Computed values

CsCoF<sub>3</sub> in P6<sub>3</sub>/mmc, no. 194, (11-20) facet, thickness t = 12.5 Å by r2SCAN meta-GGA (remark: doubtful: the cell isn't fully relaxed) -> net magnetization 0.60 μB/atom
dysprosium orthoarsenate (DyAsO<sub>4</sub>) in I4<sub>1</sub>/amd, no. 141, (1 1 0) facet, thickness t = 5.0 Å by HSE06 hybrid DFT -> net magnetization 0.83 μB/atom
CrIr in P-6m2, no. 187, (11-20) facet, thickness t = 4.0 Å by r²SCAN+rVV10 (remark: doubtful: the cells may be in different spin or electronic states, so their differences needn't come from the stated change) -> net magnetization 2.05 μB/atom
NaDySe<sub>2</sub> in R-3m, no. 166, (11-20) facet, thickness t = 4.1 Å by SCAN+rVV10 -> net magnetization 1.25 μB/atom
Mn<sub>2</sub>CoZn in P4mm, no. 99 by HISS -> net magnetization 2.25 μB/atom
NiC<sub>2</sub>N<sub>2</sub>SeS in Cm, no. 8 by mBJ -> net magnetization 0.29 μB/atom
Co<sub>5</sub>Pd<sub>2</sub> in C2/m, no. 12 by r2SCAN meta-GGA -> net magnetization 1.44 μB/atom
TiNbMoCo in Imm2, no. 44, (1 0 0) facet, thickness t = 8.0 Å by r2SCAN meta-GGA (remark: doubtful: the cells may differ in a second way, such as a distortion that only some of them made, so their differences needn't come from the stated change) -> net magnetization 0.32 μB/atom
LaCrCl<sub>2</sub>F<sub>4</sub> in I4/mmm, no. 139 by r²SCAN+rVV10 -> net magnetization 0.38 μB/atom
Co<sub>3</sub>Al in P-6m2, no. 187, (11-20) facet, thickness t = 7.7 Å by WC -> net magnetization 1.03 μB/atom
FePt<sub>2</sub>Ni<sub>8</sub>, film, in (100) orientation,, ca. 12 Å thick, in the ordered crystal's own setting by HSE06 hybrid DFT -> net magnetization 1.02 μB/atom
Mn2AuN in R-3m, (11-20) surface, 5.7 Å film by DFT (PBEsol) -> net magnetization 1.29 μB/atom
Fe3Co8NiPd in Cm by r2SCAN meta-GGA -> net magnetization 1.82 μB/atom
NiWO4 in P21/c, (010) surface, 4.7 Å film by vdW-DF-cx -> net magnetization 0.33 μB/atom
Ni3In in Pm-3m by HISS (remark: doubtful: the run may have ended in a false, metastable or unconverged electronic or spin state) -> net magnetization 0.34 μB/atom
Fe<sub>2</sub>Pd<sub>5</sub> in C2/c, no. 15, (0 0 1) facet, thickness t = 10.5 Å by r2SCAN meta-GGA -> net magnetization 1.17 μB/atom